Calculated properties

Crystal	Symmetry	System	Method	Remark	Result
ZrC	Fm-3m	Mg dopant on a Zr site, Δμ$_{i}$ ≤ 0 and vacancy E$_{f}$ ≥ 0 as the only bounds on the rich limits, no limits from other compounds	optB86b-vdW on r2SCAN geometries	not checked against measurements	solution energy of Mg under Zr-rich conditions, relative to bulk Mg 3.74 eV; solution energy of Mg under C-rich conditions, relative to bulk Mg 2.55 eV
interstitial Rh in amorphous TeO$_{2}$	-	charge state +1, E$_{F}$ at midgap, averaged over the lowest-energy site of each cell	DD-PBE0 on r2SCAN geometries	not checked against measurements; a learned potential made the glass	solution energy relative to a free rhodium atom -3.89 eV
AuAl2	Fm-3m	Cr on Al's site, rich limits set by the pure elements or spontaneous vacancies, ignoring other compounds	PBEsol on r2SCAN geometries	not checked against measurements	solution energy of Cr under Au-rich conditions, relative to bulk Cr 1.21 eV; solution energy of Cr under Al-rich conditions, relative to bulk Cr 1.89 eV
TiC	Fm-3m	vanadium dopant on a Ti site	optB86b-vdW on r2SCAN geometries	not checked against measurements	dissolution energy of V with elemental bulk V and Ti as reference states 0.72 eV
AlRh	Pm-3m	Os dopant on an Al site, Δμ$_{i}$ ≤ 0 and vacancy E$_{f}$ ≥ 0 as the only bounds on the rich limits, no limits from other compounds	RPBE on r2SCAN geometries	not checked against measurements	solution energy of Os under Rh-rich conditions, relative to bulk Os 2.42 eV; solution energy of Os under Al-rich conditions, relative to bulk Os 4.00 eV
an extra K atom in amorphous Ru80P20	-	relaxed from the largest voids, mean over sites	r²SCAN	not checked against measurements; a learned potential made the glass	dissolution energy relative to bulk K 3.66 eV
AlSc	Pm-3m	Ti dopant on an Al site	RPBE on r2SCAN geometries	not checked against measurements	dissolution energy of Ti with elemental bulk Ti and Al as reference states 0.39 eV
Ta$_{4}$N$_{3}$	I4/mmm	Sb dopant on a N site, NaCl-type lattice with ordered vacancies, most favourable of the nonequivalent sites	PBEsol on r2SCAN geometries	not checked against measurements	solution energy of Sb relative to bulk Sb and N$_{2}$ 10.05 eV
AlTi$_{2}$C	P6$_{3}$/mmc	Zr dopant on an Al site	PBEsol on r2SCAN geometries	not checked against measurements	dissolution energy of Zr with elemental bulk Zr and Al as reference states 1.22 eV
interstitial Re in amorphous Ni$_{50}$Ta$_{50}$	-	largest-void insertion with ionic relaxation, mean of the per-site values	r²SCAN	not checked against measurements; a learned potential made the glass	dissolution energy relative to bulk Re 0.50 eV; dissolution energy at the saddle point of the lowest-barrier hop, relative to bulk Re 1.95 eV
IrSi	Pnma	Sn dopant on a Si site, Δμ$_{i}$ ≤ 0 and vacancy E$_{f}$ ≥ 0 as the only bounds on the rich limits, no limits from other compounds	optB86b-vdW on r2SCAN geometries	not checked against measurements	solution energy of Sn under Ir-rich conditions, relative to bulk Sn 0.07 eV; solution energy of Sn under Si-rich conditions, relative to bulk Sn 1.37 eV
interstitial W in amorphous Al$_{3}$O$_{3}$N	-	charge state +1, E$_{F}$ at midgap, averaged over the lowest-energy site of each cell	PBEsol on r2SCAN geometries	not checked against measurements; a learned potential made the glass	dissolution energy relative to bulk W 4.73 eV; solution energy relative to a free tungsten atom -4.42 eV
Al	Fm-3m	He trapped at a vacancy, He next to 12 Al, including the vacancy's formation, He taken from He gas	r2SCAN+rVV10 on rescaled r2SCAN geometries	not checked against measurements	E$_{sol}$ (no ZPE) 1.93 eV; dissolution energy with r2SCAN zero-point correction 2.01 eV
TaN	P-62m	I trapped at a vacancy of N, I next to 5 Ta and 6 N, including the vacancy's formation, I taken from I2 gas, removed N referred to the pure element	RPBE on rescaled r2SCAN geometries	not checked against measurements; the small cell strains the trapped impurity, raising its energy	E$_{sol}$ (no ZPE) 12.02 eV; dissolution energy with r2SCAN zero-point correction 12.06 eV
GeO$_{2}$ glass	-	one H2O molecule, lowest-energy interstitial site of one cell, centre 2.5 Å from the nearest pristine host atom, shortest contact with the host H···O 2.04 Å	r2SCAN+rVV10	not checked against measurements; a learned potential made the glass	solution energy (relative to the free gas, negative if bound) -1.37 eV; zero-point energy (ZPE) contribution to the energy of solution 0.12 eV
Al$_{3}$Ni$_{2}$	P-3m1	Bi dopant on a Ni site	optB86b-vdW on r2SCAN geometries	not checked against measurements	dissolution energy of Bi with elemental bulk Bi and Ni as reference states 4.58 eV